Simulation summary

compound	case	method	remark	result
Al in place of Hf paired with a vacancy of O at the 180° domain wall on (010) in polar orthorhombic (Pca21) HfO2	with the tetragonal pattern reversed and the polar layers in register, which is locally Pbca, charge +1, defect at (0, 0, 0) and (0.25, -0.25, 0.25) of the non-polar parent's cell, 3-fold O site, one defect per 53 Å² of wall, wall moving with oxygen crossing the cation plane	PBEsol on r²SCAN+rVV10 geometries	not checked against measurements; uncorrected for its images' field, which can attract the wall	ΔE‡ of the domain-wall step through the defect, easier direction 0.933 eV; energy barrier for the domain wall to step through the defect in the harder direction 1.035 eV; ΔE_barrier for the DW to pass the defect, overall, easier direction 1.081 eV; maximum cumulative energy rise as the domain wall passes the defect, harder direction 1.082 eV
missing O atom at the (110) 180° domain wall of ferroelectric orthorhombic Hf0.5Zr0.5O2 (space group Pca2₁)	with the tetragonal pattern reversed and the polar layers in register, cations ordered in planes that alternate along c, charge 0, defect at (0.25, 0.75, 0.25) of the non-polar parent's cell, 3-fold O site, one defect per 74 Å² of wall, wall moving with oxygen crossing the cation plane	LDA on r²SCAN+rVV10 geometries	not checked against measurements; depends on the cell's width	ΔE‡ of the domain-wall step through the defect, easier direction 0.221 eV; energy barrier for the domain wall to step through the defect in the harder direction 0.454 eV; ΔE_barrier for the DW to pass the defect, overall, easier direction 0.549 eV; maximum cumulative energy rise as the domain wall passes the defect, harder direction 0.550 eV; clean-wall barrier for an equal wall area 0.257 eV
H dopant on the O site at the 180° (010) domain wall in orthorhombic Pca2_1 HfO2	Pbca-like wall, tetragonal mode reversed, polar layers in registry, charge state +1, defect at (0.25, 0.25, 0.25) in the nonpolar parent cell, 4-fold coordinated O site, one defect per 53 Å² of wall, wall motion with O passing through the cation plane	r²SCAN+rVV10	not checked against measurements; uncorrected for its images' field, which can attract the wall	ΔE‡ of the domain-wall step through the defect, easier direction 1.001 eV; energy barrier for the domain wall to step through the defect in the harder direction 1.029 eV; ΔE_barrier for the DW to pass the defect, overall, easier direction 1.051 eV; maximum cumulative energy rise as the domain wall passes the defect, harder direction 1.052 eV
Fe-for-Al substitution at the (10-10) 180° domain wall of wurtzite-structure AlN	inversion boundary IDB* with zigzag structure, defect with q = 0, periodic wall area 93 Å² per defect, wall moved without bending	HSE06 on r²SCAN+rVV10 geometries	not checked against measurements	ΔE‡ of the domain-wall step through the defect, easier direction 3.006 eV; energy barrier for the domain wall to step through the defect in the harder direction 3.076 eV; ΔE_barrier for the DW to pass the defect, overall, easier direction 3.120 eV; maximum cumulative energy rise as the domain wall passes the defect, harder direction 3.136 eV; clean-wall barrier for an equal wall area 3.071 eV
a proton bound to N at the 180° domain wall on (11-20) in wurtzite AlN	the armchair inversion boundary, charge +1, one defect per 107 Å² of wall, wall moving held flat	HSE06 on r²SCAN+rVV10 geometries	not checked against measurements; the defect partly reverses its neighbours; uncorrected for its images' field, which can attract the wall	ΔE‡ of the domain-wall step through the defect, easier direction 2.299 eV; energy barrier for the domain wall to step through the defect in the harder direction 2.299 eV; ΔE_barrier for the DW to pass the defect, overall, easier direction 2.488 eV; maximum cumulative energy rise as the domain wall passes the defect, harder direction 2.489 eV
H dopant on the O site at the 180° (010) domain wall in orthorhombic Pca2_1 Hf0.5Zr0.5O2	cations ordered in alternating (001) layers, Pbca-type wall reversing the tetragonal pattern but keeping polar-layer registry, q = +1 defect on a 4-coordinate O site, (0.25, 0.25, 0.25) in the paraelectric parent cell, one per 53 Å² of wall, switching path with O going through the cation plane	PBEsol on r²SCAN+rVV10 geometries	not checked against measurements; uncorrected for its images' field, which can attract the wall	ΔE‡ of the domain-wall step through the defect, easier direction 0.882 eV; energy barrier for the domain wall to step through the defect in the harder direction 0.894 eV; ΔE_barrier for the DW to pass the defect, overall, easier direction 0.913 eV; maximum cumulative energy rise as the domain wall passes the defect, harder direction 0.915 eV
tetragonal PbTiO3 with an oxygen vacancy at a 180° domain wall on the (100) plane	coherently strained on SrTiO3, defect in the +2 charge state at (0.5, 0.5, 0) of the non-polar reference cell, areal defect density on the wall 1/145 Å⁻², flat-wall migration	HSE06 on r²SCAN+rVV10 geometries	not checked against measurements; uncorrected for its images' field, which can attract the wall; may not be converged with the cell's length	ΔE‡ of the domain-wall step through the defect, easier direction 0.605 eV; energy barrier for the domain wall to step through the defect in the harder direction 0.607 eV; ΔE_barrier for the DW to pass the defect, overall, easier direction 1.317 eV; maximum cumulative energy rise as the domain wall passes the defect, harder direction 1.317 eV
Ti dopant on the Hf site at the 180° (100) domain wall in orthorhombic Pca2_1 HfO2	with the tetragonal pattern reversed and the polar layers in register, charge 0, defect at (0, 0, 0) of the non-polar parent's cell, one defect per 51 Å² of wall, wall moving with oxygen crossing the cation plane	r²SCAN on r²SCAN+rVV10 geometries	not checked against measurements	ΔE‡ of the domain-wall step through the defect, easier direction 0.019 eV; energy barrier for the domain wall to step through the defect in the harder direction 0.135 eV; ΔE_barrier for the DW to pass the defect, overall, easier direction 0.229 eV; maximum cumulative energy rise as the domain wall passes the defect, harder direction 0.262 eV; clean-wall barrier for an equal wall area 0.090 eV
a vacancy of N at the 180° domain wall on (10-10) in wurtzite AlN	the zigzag inversion boundary IDB*, at -2% biaxial strain across the polar axis, charge +1, one defect per 92 Å² of wall, wall moving held flat	r²SCAN+rVV10	not checked against measurements; uncorrected for its images' field, which can attract the wall	ΔE‡ of the domain-wall step through the defect, easier direction 3.250 eV; energy barrier for the domain wall to step through the defect in the harder direction 3.564 eV; ΔE_barrier for the DW to pass the defect, overall, easier direction 4.100 eV; maximum cumulative energy rise as the domain wall passes the defect, harder direction 4.112 eV
Y dopant on the Hf site at the 180° (100) domain wall in orthorhombic Pca2_1 HfO2	DW type: tetragonal pattern conserved with no polar-layer offset, charge: -1, defect position in nonpolar parent cell: (0, 0, 0), DW area per defect: 51 Å², DW motion: O stays in its cation tetrahedron	r²SCAN+rVV10	not checked against measurements; the fixed cell favours places midway through a step; depends on the cell's width; uncorrected for its images' field, which can attract the wall	ΔE‡ of the domain-wall step through the defect, easier direction 0.054 eV; energy barrier for the domain wall to step through the defect in the harder direction 0.055 eV; ΔE_barrier for the DW to pass the defect, overall, easier direction 0.386 eV; maximum cumulative energy rise as the domain wall passes the defect, harder direction 0.390 eV
Y-for-Al substitution at the (21-30) 180° domain wall of wurtzite-structure AlN	IDB*, 1 kink/2½ cells, kinks shift with the DW step, ε_biaxial = +2% ⊥ polar axis, q = 0, 1 defect/82 Å² of DW	LDA on r²SCAN+rVV10 geometries	not checked against measurements	ΔE‡ of the domain-wall step through the defect, easier direction 0.578 eV; energy barrier for the domain wall to step through the defect in the harder direction 0.600 eV; ΔE_barrier for the DW to pass the defect, overall, easier direction 0.943 eV; maximum cumulative energy rise as the domain wall passes the defect, harder direction 1.009 eV; clean-wall barrier for an equal wall area 0.779 eV
N dopant on the O site at the 180° (010) domain wall in orthorhombic Pca2_1 HfO2	with the tetragonal pattern kept and the polar layers in register, at -1% biaxial strain across the polar axis, charge -1, defect at (0.25, 0.25, 0.25) of the non-polar parent's cell, 4-fold O site, one defect per 53 Å² of wall, wall moving with oxygen staying in its cation tetrahedron	HSE06 on r²SCAN+rVV10 geometries	not checked against measurements; uncorrected for its images' field, which can attract the wall	ΔE‡ of the domain-wall step through the defect, easier direction 0.176 eV; energy barrier for the domain wall to step through the defect in the harder direction 0.416 eV; ΔE_barrier for the DW to pass the defect, overall, easier direction 0.423 eV; maximum cumulative energy rise as the domain wall passes the defect, harder direction 0.428 eV
Ti-for-Al substitution at the (21-30) 180° domain wall of wurtzite-structure AlN	IDB* model, kink interval 2½ cells, step mechanism: kink motion, charge: +1, wall area per defect: 82 Å²	HSE06 on r²SCAN+rVV10 geometries	not checked against measurements; uncorrected for its images' field, which can attract the wall	ΔE‡ of the domain-wall step through the defect, easier direction 0.780 eV; energy barrier for the domain wall to step through the defect in the harder direction 0.781 eV; ΔE_barrier for the DW to pass the defect, overall, easier direction 1.096 eV; maximum cumulative energy rise as the domain wall passes the defect, harder direction 1.135 eV
P-for-N substitution at the (10-10) 180° domain wall of wurtzite-structure GaN	inversion boundary IDB* with zigzag structure, defect with q = 0, periodic wall area 99 Å² per defect, wall moved without bending	PBEsol on r²SCAN+rVV10 geometries	not checked against measurements	ΔE‡ of the domain-wall step through the defect, easier direction 3.386 eV; energy barrier for the domain wall to step through the defect in the harder direction 3.445 eV; ΔE_barrier for the DW to pass the defect, overall, easier direction 3.555 eV; maximum cumulative energy rise as the domain wall passes the defect, harder direction 3.570 eV; clean-wall barrier for an equal wall area 3.305 eV
Cr-for-Al substitution at the (11-20) 180° domain wall of wurtzite-structure AlN	armchair polarity-inversion boundary, defect charge 0, one per 107 Å² of interface, migration without kinks or bulging	LDA on r²SCAN+rVV10 geometries	not checked against measurements; one structure has almost no gap	ΔE‡ of the domain-wall step through the defect, easier direction 1.784 eV; energy barrier for the domain wall to step through the defect in the harder direction 1.785 eV; ΔE_barrier for the DW to pass the defect, overall, easier direction 2.197 eV; maximum cumulative energy rise as the domain wall passes the defect, harder direction 2.209 eV
Sr in place of Hf at the 180° domain wall on (010) in polar orthorhombic (Pca21) HfO2	with the tetragonal pattern reversed and the polar layers in register, which is locally Pbca, charge -2, defect at (0, 0, 0) of the non-polar parent's cell, one defect per 106 Å² of wall, wall moving with oxygen crossing the cation plane	LDA on r²SCAN+rVV10 geometries	not checked against measurements; uncorrected for its images' field, which can attract the wall	ΔE‡ of the domain-wall step through the defect, easier direction 1.517 eV; energy barrier for the domain wall to step through the defect in the harder direction 1.631 eV; ΔE_barrier for the DW to pass the defect, overall, easier direction 1.678 eV; maximum cumulative energy rise as the domain wall passes the defect, harder direction 1.774 eV